DFT results

amorphous Ga-Zn-O with Ga:Zn = 1:2, Zn atom (bonded to 4 O at 1.86 to 2.30 Å), defect-free, quenched sample 6 / r2SCAN with semicore states (remark: such values missed their lab check; a learned potential made the glass; the sign means little, as η is near 1) / ⁶⁷Zn quadrupolar coupling constant C_Q 43.5 MHz
amorphous Ga-Zn oxide (Ga:Zn = 1:5), Zn atom (bonded to 4 O; 2.30 Å from the defect) at an O vacancy (charge 0; the missing O was bonded to 1 Ga and 3 Zn; nearest metals Ga at 1.4 Å, Zn at 1.7 Å, Zn at 2.0 Å, Zn at 2.3 Å and Zn at 3.4 Å) / HSE06 on r2SCAN geometries (remark: such values missed their lab check; a learned potential made the glass; the sign means little, as η is near 1) / ⁶⁷Zn quadrupolar coupling constant C_Q 22.3 MHz
amorphous indium gallium zinc oxide with an atomic ratio of In:Ga:Zn = 1:2:1, Zn atom (bonded to 3 O; to 4 O without the defect; 3.24 Å from the defect) at an O vacancy (charge +2; the missing O was bonded to 2 Ga and 1 Zn; nearest metals Ga at 1.9 Å, Zn at 2.3 Å, Ga at 2.6 Å, Zn at 3.2 Å and Zn at 3.2 Å) / HSE06 on r2SCAN geometries (remark: such values missed their lab check; a learned potential made the glass) / ⁶⁷Zn quadrupolar coupling constant C_Q 53.0 MHz
amorphous Ga-Zn-O with Ga:Zn = 1:1, Zn atom (bonded to 4 O; 2.92 Å from the defect) at interstitial H (charge -1; as H on metal; nearest metals Ga at 1.5 Å, Zn at 2.1 Å, Ga at 2.7 Å, Zn at 2.9 Å and Ga at 3.1 Å) / HSE06 on r2SCAN geometries (remark: such values missed their lab check; a learned potential made the glass; usually not the lowest form at this charge) / ⁶⁷Zn quadrupolar coupling constant C_Q 20.8 MHz